First-principles data

Compound, Space group, Functional, Result
K3NaNp2O9, P-3m1, hybrid DFT (HSE06), theoretical lowest direct bandgap 2.83 eV; theoretical band gap with SOC 2.21 eV; theoretical direct band gap with SOC 2.21 eV
LiSr2PuO6, P21/c, r²SCAN shifted to the HSE06 gap, "refractive index (589 nm, 17° from c) 2.18; RI at 589 nm (along b) 2.18; RI at 589 nm (vibration direction 19° from a) 2.20"
La2Au4Ga3Sn, P-4m2, DFT (r2SCAN), Fermi-level DOS projected onto La 5d orbitals (per eV per La atom) 0.82; Fermi-level DOS projected onto La 4f orbitals (per eV per La atom) 0.11; Fermi-level DOS projected onto Au 5d orbitals (per eV per Au atom) 0.11; Fermi-level DOS projected onto Ga 4s orbitals (per eV per Ga atom) 0.063; Fermi-level DOS projected onto Ga 4p orbitals (per eV per Ga atom) 0.45; Fermi-level DOS projected onto Sn 5s orbitals (per eV per Sn atom) 0.057
tetragonal TaNi₉Al₂, No. 123, DFT (r2SCAN), unsigned quadrupole coupling constant (QCC) of Al 0.156 MHz; Al NQR frequency ν_NQR (highest line) 0.047 MHz